Calculated properties

r2SCAN meta-GGA run on SrPtSn (Pnma) finished: permittivity at 633 nm (ε1) = -2.8, permittivity at 633 nm (ε2) = 11
r2SCAN meta-GGA run on YSc3Au4 (R-3m) finished: permittivity at 633 nm (ε1) = -3.9, permittivity at 633 nm (ε2) = 7.2
r2SCAN meta-GGA run on Ga3Al (Imm2) finished: permittivity at 633 nm (ε1) = -62, permittivity at 633 nm (ε2) = 11
r2SCAN meta-GGA run on LaCu2As2O4Se2 (C2/m) finished: permittivity at 633 nm (ε1) = 12, permittivity at 633 nm (ε2) = 5.5
r2SCAN meta-GGA run on La2Rh (Pnma) finished: permittivity at 633 nm (ε1) = 3.1, permittivity at 633 nm (ε2) = 21
r2SCAN meta-GGA run on TiFeCo2Ir2Al2 (P-4m2) finished: permittivity at 633 nm (ε1) = 22, permittivity at 633 nm (ε2) = 24
r²SCAN+rVV10 run on Ac2Ni2I (P-6m2) finished: permittivity at 633 nm (ε1) = 0.92, permittivity at 633 nm (ε2) = 10
r2SCAN meta-GGA run on Pd5InAs (P4/mmm) finished: permittivity at 633 nm (ε1) = -7.7, permittivity at 633 nm (ε2) = 28
r2SCAN meta-GGA run on PtAu15 (P-6m2) finished: permittivity at 633 nm (ε1) = -8.7, permittivity at 633 nm (ε2) = 7.5
r2SCAN meta-GGA run on LiPrSn2 (Cmcm) finished: permittivity at 633 nm (ε1) = 0.87, permittivity at 633 nm (ε2) = 19
r2SCAN meta-GGA run on Ba2RhPdIn4 (Amm2) finished: permittivity at 633 nm (ε1) = -2.1, permittivity at 633 nm (ε2) = 15
r2SCAN meta-GGA run on SrCu2In2 (C2/m) finished: permittivity at 633 nm (ε1) = -6.1, permittivity at 633 nm (ε2) = 10
r2SCAN meta-GGA run on Sc2SbSe (R-3m) finished: permittivity at 633 nm (ε1) = 4.5, permittivity at 633 nm (ε2) = 8.6
r2SCAN meta-GGA run on ErPdPb (P-62m) finished: permittivity at 633 nm (ε1) = -0.45, permittivity at 633 nm (ε2) = 25
r2SCAN meta-GGA run on ScCuP2 (Fmm2) finished: permittivity at 633 nm (ε1) = 11, permittivity at 633 nm (ε2) = 21
r2SCAN meta-GGA run on RbMo6Se7 (R-3) finished: permittivity at 633 nm (ε1) = 14, permittivity at 633 nm (ε2) = 8.2